DFT results

We ran r²SCAN on Ni7Ge (Fm-3m) and found that its lattice constant a is 7.020 Å, its density is 9.284 g/cm³ and its mean distance to the nearest neighbour is 2.482 Å.